Tl2CN2 (thallium carbodiimide) (space group P-1) was studied in HSE, where its theoretical least direct gap equals 2.47 eV.